DFT results

Compound  System  Theory  Remark  Energy (enthalpy) relative to AbBcBbA BcCaCcB stacking [meV per unit cell]  Perpendicular distance between facing atomic planes of neighbouring layers [Å]
parallel WSi2N4 bilayer halfway between AbBcBbA BcCaCcB and AbBcBbA CaAbAaC stacking  out-of-plane pressure of 1 GPa, stacking labeled bottom to top, anions in uppercase  r2SCAN+rVV10  not checked against measurements  16.28  2.986